Computed values

Formula & Space group & Case & Functional & Result \\
\hline
trigonal Rb$_2$Sn$_2$AsBi & P3m1 & on the lattice of Rb2Sn2SbBi & SevenNet-l3i5 (machine-learned potential) & bulk modulus B 9 GPa \\
monoclinic Ca$_2$CuGe$_2$ & C2/m & - & PBEsol & density of states within about 0.2 eV of the Fermi energy 0.319 states/eV per atom \\